Hg3SeTe2 (space group P3m1, no. 156) / PET-OMAD-S (machine-learned potential) / B0: 43 GPa
ordered Hf0.5Zr0.5N (space group C2/m, no. 12) / PET-OMAD-S (machine-learned potential) / B0: 256 GPa
YPt4B (space group P6/mmm, no. 191) / PET-OMat-S (machine-learned potential) / B0: 182 GPa
CdZnPbO4 (space group Pmma, no. 51) / PBE / B0: 116 GPa